DFT results

According to r²SCAN, YZrN2 (R-3m) has an Y root mean square displacement (1D RMSD) at 0 K of 0.032 Å, a Zr root mean square displacement (1D RMSD) at 0 K of 0.032 Å and a N root mean square displacement (1D RMSD) at 0 K of 0.053 Å.

According to r²SCAN, D023 InPd3 has a temperature coefficient of resistivity at 300 K of 0.35 % per K, an electrical resistivity at 77 K of 1.6 μΩ-cm, a 8 nm wire resistivity at 300 K along the best of three axes of 45 μΩ-cm, a current-weighted carrier mean free path ℓ (300 K) of 37 nm, a transport relaxation time τ_tr (Drude model, 300 K) of 54 fs and a κ_e (Wiedemann–Franz, 300 K) of 85 W/(m K).

At the r²SCAN level, orthorhombic O6Pb3Ti (Cmc21, no. 36) shows a heat of formation of -1.72 eV atom⁻¹.

At the r²SCAN+rVV10 level, CsBa2Br5 (P21/c) (at 300 K) shows a median phonon mean free path for heat conduction of 12 nm, a median group velocity of heat-carrying phonons of 1.4 km/s and a median lifetime of the phonons responsible for heat conduction of 7.9 ps.

At the r²SCAN+SOC level, hole carriers in tetragonal Cd3O5Si (P4/nmm, no. 129) shows a Seebeck coefficient at 600 K and a carrier concentration of 1e+18 cm⁻³ of 806 μV K⁻¹, a Seebeck coefficient at 600 K and a carrier concentration of 1e+19 cm⁻³ of 608 μV K⁻¹, a Seebeck coefficient at 600 K and a carrier concentration of 1e+20 cm⁻³ of 411 μV K⁻¹ and a Seebeck coefficient at 600 K and a carrier concentration of 1e+21 cm⁻³ of 225 μV K⁻¹.

At the r²SCAN level, trigonal O6SeSrV (P-31c, no. 163) shows a Sr-projected mean phonon frequency of 123 cm-1, a V-projected mean phonon frequency of 323 cm-1, a Se-projected mean phonon frequency of 299 cm-1 and an O-projected mean phonon frequency of 454 cm-1.

According to HSE06+SOC, conduction-band electrons in orthorhombic GaInO5Sr2 (Cmc21, no. 36) has a Seebeck coefficient at 600 K and a carrier concentration of 1e+18 cm⁻³ of -440 μV K⁻¹, a Seebeck coefficient at 600 K and a carrier concentration of 1e+19 cm⁻³ of -247 μV K⁻¹ and a Seebeck coefficient at 600 K and a carrier concentration of 1e+20 cm⁻³ of -90 μV K⁻¹.

At the r²SCAN level, cubic Au3Er3Sb4 (I-43d, no. 220) (at a temperature of 600 K) shows a median phonon mean free path for heat conduction of 19 nm, a median group velocity of heat-carrying phonons of 1.8 km/s and a median lifetime of the phonons responsible for heat conduction of 11 ps.

At the r²SCAN+rVV10 level, monoclinic In2SSe2 (C2/m, no. 12) shows a percent expansion of the a axis for 1% volume expansion of 0.67, a Δb/b (%) per 1% ΔV/V of 0.11 and a % change in c per 1% change in cell volume of 0.23.

At the r²SCAN level, Rh3Pb2Se2 (R-3m) shows a T_c (μ* = 0.10) of 1.1 K and a T_c (μ* = 0.16) of 0.30 K.

According to r²SCAN, tetragonal O6SnTiZr (P42nm, no. 102) (remark: without LO-TO splitting) has a highest-frequency Γ mode without LO–TO splitting of 780 cm-1.

According to r²SCAN, MgAl2GeN4 (I-42m) has a thermal expansion contribution to the band gap temperature coefficient at 300 K of -0.10 meV/K, a zero-point lattice expansion (ZPLE) contribution to the band gap ZPR of -70 meV and a ΔE_g(300 K) from thermal expansion (incl. zero-point) of -82 meV.